the gas-phase electron-impact dissociative ionization e + MoSF2 → MoF2⁺ + S + 2e was studied in r2SCAN-D4//ωB97X-D3(BJ) (remark: not checked against measurements), where its thermochemical threshold energy at 0 K equals 13.74 eV. Within ωB97M-V//ωB97X-D3(BJ), the gas-phase DEA reaction e⁻ + CrBr → Cr + Br⁻ (remark: not checked against measurements) is found to have a thermochemical threshold energy at 0 K of 0.04 eV.